Computed values

Task: estimate the HSE06 hybrid DFT result for Cl on O's site in a stack of amorphous HfO2 between TiN(001) electrodes with 5.2 more O per nm² (2.3 Å from the electrode's outer plane at interface 1, at a site bonded to 1 Hf + 1 Ti, 8.6×10¹³ per cm²) (remark: one site in one model; not checked against measurements).
Answer: formation energy at the electrode's Fermi level (against Cl2 molecules and O2 molecules) 1.22 eV